- Rb₂ThSnS₄ (space group No. 10), Na replacing Rb (site 2 of 2), 1 out of 8: PET-OMat-S (machine-learned potential) substitutional energy 0.5 eV
- PtPd₉Ag₂ (space group No. 123), Mg replacing Ag, 1 out of 4: DFT-HSE06 substitutional energy -2.3 eV
- In₄As₃Sb (space group No. 25), S replacing As (site 2 of 2), 1 out of 12: DFT (LDA) (remark: doubtful: it includes the strain energy of another functional's geometry) substitutional energy -0.5 eV
- TaNi2Te3, Mn substituting for Ni (9-fold site) in a sheet, 1 in 12: DFT-PBEsol substitutional energy 1.0 eV
- Hf₄Ir₃Cu (space group No. 25), Ni replacing Cu, 1 out of 4: DFT-r2SCAN substitutional energy -0.5 eV
- Mg₂Cd₄S₅Se (space group No. 8), Mn replacing Cd (site 2 of 4), 1 out of 12: DFT-r2SCAN substitutional energy -0.5 eV
- Hf2MnIr (space group Fm-3m), Cu substituting for Ir, 1 in 8: DFT-HSE06 (remark: doubtful: it includes the strain energy of another functional's geometry) substitutional energy 2.9 eV
- double perovskite MgLa₂GeO₆, H replacing O, 1 out of 18: r²SCAN+rVV10 substitutional energy 6.4 eV
- Pt3AgCu8 (space group Pmmm), Zn substituting for Pt (next to 12 Cu), 1 in 12: r²SCAN+rVV10 substitutional energy 0.1 eV
- SnGe₂Si₉ (space group No. 8), Bi replacing Sn, 1 out of 4: DFT-PBEsol (remark: doubtful: it relaxed to a cell whose proportions differ from the given one's by over 8%) substitutional energy 1.0 eV
- HfZrTa₄ (space group No. 216), vanadium replacing Hf, 1 out of 4: DFT-r2SCAN (remark: doubtful) substitutional energy 0.8 eV
- NbPdSi (space group No. 62), Ni replacing Pd, 1 out of 8: DFT-r2SCAN substitutional energy 0.0 eV
- Sc4Ir2Au (space group R-3m), Zn substituting for Au, 1 in 4: DFT-PBEsol substitutional energy 0.9 eV
- La₉Al₃O₂ (space group No. 164), N replacing O, 1 out of 4: SevenNet-0 (machine-learned potential) substitutional energy 2.7 eV
- PdSn₅ (space group No. 69), Bi replacing Sn (site 1 of 3), 1 out of 20: mBEEF (remark: doubtful: it includes the strain energy of another functional's geometry) substitutional energy 0.0 eV
- beta-magnesium molybdate, Ag replacing Mg (site 1 of 2), 1 out of 4: DFT-HSE06 (remark: doubtful: it includes the strain energy of another functional's geometry) substitutional energy 6.9 eV
- IrAs₃ (iridium triarsenide) (space group No. 204), Co replacing Ir, 1 out of 8: PET-OMat-S (machine-learned potential) substitutional energy 0.6 eV
- CuZn2AlTe4 (space group I-42m), Pb substituting for Al, 1 in 5: DFT (LDA) (remark: doubtful: it includes the strain energy of another functional's geometry) substitutional energy 1.6 eV
- Cr2Rh (space group Fd-3m), Ni substituting for Cr, 1 in 16: BLYP (remark: doubtful: it includes the strain energy of another functional's geometry) substitutional energy 0.4 eV
- BaLaTi₂O₆ (space group No. 123), Sr replacing Ba, 1 out of 4: MACE-MPA-0 (machine-learned potential) substitutional energy -0.2 eV
- CdGa2O4 (space group Ama2), N substituting for O (site 1 of 3), 1 in 24: DFT-HSE06 (remark: doubtful: it includes the strain energy of another functional's geometry) substitutional energy 4.9 eV
- lautite (CuAsS) (space group Pnma), Br substituting for S, 1 in 8: PET-OMat-S (machine-learned potential) substitutional energy 0.7 eV
- Rb₄KH₅ (space group No. 166), Ba replacing Rb (site 2 of 2), 1 out of 12: SevenNet-0 (machine-learned potential) substitutional energy -1.3 eV
- Sr₂Pd₄InAs₃ (space group No. 21), Na replacing Sr, 1 out of 6: DFT-r2SCAN substitutional energy 1.9 eV